Simulation summary

A neutral N atom on Ge's site in Ge(110):Cl (1.36 nm² cell) was studied in RPBE//r2SCAN+rVV10 (remark: r2SCAN+rVV10 missed its lab check; includes the strain of a crowded layer), where its energy change on moving the atom from the sixth layer to the second layer equals -0.64 eV, its energy change on moving the atom from the sixth layer to the third layer equals -0.20 eV, its layer-6-to-layer-4 segregation energy, negative values favour segregation equals -0.10 eV and its segregation energy, sixth atomic layer to topmost atomic layer, Cl on the receiving site released to the gas as ½ Cl2 (negative if segregation is favoured) equals -1.43 eV.